Task: estimate the hybrid DFT (HSE06) result for Ga on Si's site next to interstitial Fe in diamond cubic Si (Fd-3m) (charge +1, spin 2, about Cs symmetry, nucleus: Si with 4 Si at 2.35 to 2.42 Å and 1 Fe at 2.46 Å, 2.46 Å from the atom with the most spin, mean of 2 alike) (remark: the isotropic part lacks core polarization).
Answer: ²⁹Si A-tensor principal component of least magnitude 0.71 MHz, ²⁹Si A-tensor principal component of second-largest magnitude 2.71 MHz and ²⁹Si principal hyperfine coupling constant of largest magnitude 4.92 MHz

Task: estimate the hybrid DFT (HSE06) result for a defect pair of magnesium at the silicon position and a vacant carbon site in 4H-SiC (4H polytype, charge -1, spin 1/2, on the hexagonal site of C and the quasi-cubic site of Si, about Cs symmetry, nucleus: Si with 3 C at 1.88 Å, with the most spin) (remark: the isotropic part lacks core polarization).
Answer: ²⁹Si A-tensor principal component of least magnitude -297 MHz, ²⁹Si A-tensor principal component of second-largest magnitude -298 MHz and ²⁹Si principal hyperfine coupling constant of largest magnitude -449 MHz